{"formula": "S4SnSr2", "sg": "Ama2", "case": "-1% strain applied along the [100] axis", "xc": "PBEsol", "calculated band gap [eV]": 2.47}
{"formula": "AlIn5N6", "sg": "P3m1", "xc": "HSE06+D3(BJ)-ATM", "calculated band gap [eV]": 1.04}
{"formula": "Mn2Fe2N", "sg": "Cmmm", "case": "-1.5% uniaxial strain along [001]", "xc": "optB88-vdW", "calculated band gap [eV]": 0.00}
{"formula": "ordered Ge0.75Si0.25O2", "sg": "R-3", "xc": "GLLB-SC", "calculated band gap [eV]": 3.49}